Calculated properties

Q: What does ωB97X give for Hg$_{3}$Zn$_{5}$S$_{4}$Te$_{4}$ (Pm, No. 6)?
A: The calculated maximum gap around the Fermi energy is 4.524 eV and the calculated energy gap between occupied and unoccupied states is 4.524 eV.